First-principles data

monoclinic Au2Ca5 (C2/c)
functional: r2SCAN
formation energy: -0.57 eV/atom